| crystal | system | theory | remark | preferred charge state for a Fermi level at the valence band top of amorphous HfO$_2$ [e] | stable charge state at the CBM of amorphous HfO$_2$ [e] |
|---|---|---|---|---|---|
| interstitial H near the interface of amorphous HfO2 on amorphous SiO2 | 0.5 Å into the amorphous SiO2 from interface 2, bonded to 1 O at charge +1, bonded to 1 Si at charge -1 | HISS | one site in one model; shallow levels aren't counted | 1 | -1 |